First-principles data

## hafnium titanium tungsten silicide (Hf<sub>2</sub>TiWSi<sub>8</sub>) (C222, orthorhombic)
DFT (LDA) results
electronic DOS in a window of about ±0.4 eV centered on the Fermi energy: 0.313 states/eV per atom